Computed values

Within DFT (PBEsol), a slab model of the (100) surface of NiTiSi2 (thickness ≈ 8 Å, indices referred to the ordered cell, Ta substituted for the outermost Ti) is found to have a work function of 4.5 eV.